OFR2 run on TiTaGe in P31m, neutral Ta vacancy, 27-atom cell finished: density of electronic states g(E) within roughly 0.4 eV on either side of the Fermi level = 0.586 states/eV per atom
DFT (LDA) run on Zr2Ti2Fe2As3 in Amm2 finished: density of electronic states g(E) within roughly 0.4 eV on either side of the Fermi level = 0.905 states/eV per atom
TM run on V2O3 in No. 148 (remark: doubtful: the cells may be in different spin or electronic states, so their differences needn't come from the stated change) finished: density of electronic states g(E) within roughly 0.4 eV on either side of the Fermi level = 0.625 states/eV per atom, near-EF spin polarization = 16.24 %
hybrid DFT (HSE06) run on PtPdSn4 in No. 123, Ag_Pt, 1/4 substitution finished: density of electronic states g(E) within roughly 0.4 eV on either side of the Fermi level = 0.320 states/eV per atom
DFT (r2SCAN) run on V4C2Si in No. 63, Sb_Si, 1/6 substitution finished: density of electronic states g(E) within roughly 0.4 eV on either side of the Fermi level = 0.594 states/eV per atom
DFT (r2SCAN) run on Co4Pd8NiPt3 in R3m finished: density of electronic states g(E) within roughly 0.4 eV on either side of the Fermi level = 0.968 states/eV per atom, near-EF spin polarization = -49.66 %, maximum atom-resolved spin moment = 2.160 Bohr magnetons
DFT (r2SCAN) run on MoIrCo2 in No. 123, v_Co[0], 32-atom supercell (remark: doubtful) finished: density of electronic states g(E) within roughly 0.4 eV on either side of the Fermi level = 0.803 states/eV per atom, near-EF spin polarization = -0.13 %, net spin magnetisation per cell = 8.421 Bohr magnetons, maximum atom-resolved spin moment = 1.333 Bohr magnetons
DFT (r2SCAN) run on Ag2In in No. 189, Cd_In (site 1 of 2), 11.1% Cd doping (remark: doubtful: the k-mesh, or the interpolation on it, may be too coarse) finished: density of electronic states g(E) within roughly 0.4 eV on either side of the Fermi level = 0.245 states/eV per atom
EV93 run on Mg3CdHf4Bi4 in Amm2 finished: density of electronic states g(E) within roughly 0.4 eV on either side of the Fermi level = 0.468 states/eV per atom
DFT (r2SCAN) run on Pt5NiCu6 in No. 71, Ni_Pt[0] (site 1 of 3), 36-atom supercell finished: density of electronic states g(E) within roughly 0.4 eV on either side of the Fermi level = 1.168 states/eV per atom
DFT (LDA) run on Zr6IrSb2 in No. 189 finished: density of electronic states g(E) within roughly 0.4 eV on either side of the Fermi level = 0.844 states/eV per atom
HISS run on CaMgSn6 in No. 123 finished: density of electronic states g(E) within roughly 0.4 eV on either side of the Fermi level = 0.376 states/eV per atom
WC run on Y2AuIn8 in No. 65 finished: density of electronic states g(E) within roughly 0.4 eV on either side of the Fermi level = 0.415 states/eV per atom
DFT (PBEsol) run on V5Pd in No. 12 finished: density of electronic states g(E) within roughly 0.4 eV on either side of the Fermi level = 1.024 states/eV per atom
hybrid DFT (HSE06) run on Sc3Te4 in No. 65, Zr_Sc (site 1 of 2), 1/12 substitution finished: density of electronic states g(E) within roughly 0.4 eV on either side of the Fermi level = 0.288 states/eV per atom
hybrid DFT (HSE06) run on Sc2Ru3In in No. 65, In_Sc[0], 24-atom supercell finished: density of electronic states g(E) within roughly 0.4 eV on either side of the Fermi level = 0.610 states/eV per atom
r2SCAN+rVV10 run on D03 Fe3Si, Ta_Fe (next to 4 Fe and 4 Si), 1/24 substitution finished: density of electronic states g(E) within roughly 0.4 eV on either side of the Fermi level = 0.687 states/eV per atom, near-EF spin polarization = -40.01 %, net spin magnetisation per cell = 49.49 Bohr magnetons, maximum atom-resolved spin moment = 2.738 Bohr magnetons
hybrid DFT (HSE06) run on NbRu6Al5 in No. 71 finished: density of electronic states g(E) within roughly 0.4 eV on either side of the Fermi level = 0.468 states/eV per atom
WC run on Ti4InN2S in No. 38 finished: density of electronic states g(E) within roughly 0.4 eV on either side of the Fermi level = 0.503 states/eV per atom
rVV10 run on hexagonal GaTe in No. 194, Sn_Te, 1/16 substitution finished: density of electronic states g(E) within roughly 0.4 eV on either side of the Fermi level = 0.137 states/eV per atom
r2SCAN+D3(BJ)-ATM+SOC run on Mg2Pt5Au in No. 55, v_Pt[0] (site 2 of 3), 32-atom supercell finished: density of electronic states g(E) within roughly 0.4 eV on either side of the Fermi level = 0.700 states/eV per atom
DFT (PBEsol) run on Mg2TiIr5B2 in No. 127, Nb_Ti, 1/4 substitution finished: density of electronic states g(E) within roughly 0.4 eV on either side of the Fermi level = 0.214 states/eV per atom
DFT (PBEsol) run on Mg6LaCu2 in No. 123, v_Mg[0] (site 3 of 3), 72-atom supercell finished: density of electronic states g(E) within roughly 0.4 eV on either side of the Fermi level = 0.571 states/eV per atom
vdW-DF2 run on HfFe2B2 in No. 139 finished: density of electronic states g(E) within roughly 0.4 eV on either side of the Fermi level = 0.604 states/eV per atom, maximum atom-resolved spin moment = 1.549 Bohr magnetons